compound & space group & method & result \\
\hline
Rh$_{4}$CuZn$_{3}$ & I4/mmm & r²SCAN & partial DOS of Rh 4d states at E$_{F}$ per eV and Rh atom 1.43; partial DOS of Cu 3d states at E$_{F}$ per eV and Cu atom 0.91; partial DOS of Zn 3d states at E$_{F}$ per eV and Zn atom 0.032 \\
V2Ni5Rh2 & P-1 & r²SCAN & ρλ along the worst axis 17.0 ×10⁻¹⁶ Ω m² \\
CaMn(PO$_{4}$)$_{2}$ & P$\bar{3}$ & r2SCAN+U & saturation magnetization 0.26 T \\
LaFeNi2 & P63/mmc & r²SCAN & interband ε$_{2}$ at 0.5 eV 78; interband ε$_{2}$ at 0.75 eV 47; interband ε$_{2}$ at 1 eV 31; interband ε$_{2}$ at 1.25 eV 25; interband ε$_{2}$ at 1.5 eV 23; interband ε$_{2}$ at 2 eV 23 \\
YSbTe & Pnma & r2SCAN+rVV10 shifted to the HSE06 gap & n(0) 4.20; electronic dielectric constant 17.6; refractive index n (λ = 589 nm) 4.59; optical anisotropy Δn in the long-wavelength limit 0.862; optical anisotropy Δn (589 nm) 1.239; energy at which direct absorption first reaches 1 per micrometre 1.02 eV \\
Mg2In8Sn & P4/mmm & r²SCAN & average Bader volume per Mg atom 8.5 Å³; average Bader volume per In atom 29.4 Å³; average Bader volume per Sn atom 31.6 Å³ \\
Cr$_{2}$Ni$_{5}$Rh$_{2}$ & P$\bar{1}$ & r²SCAN & plasma energy 2.51 eV; rms electron group velocity at E$_{F}$ 1.51 ×10⁵ m/s; ρ$_{0λ}$ product 13.3 ×10⁻¹⁶ Ω m²; ħω_p,min 2.25 eV; maximum plasma frequency 2.68 eV; resistivity scaling figure of merit ρλ for the best axis 11.9 ×10⁻¹⁶ Ω m² \\
Tb$_{3}$Co$_{3}$Ga & Cmcm & r²SCAN & K$_{0}$ 83 GPa \\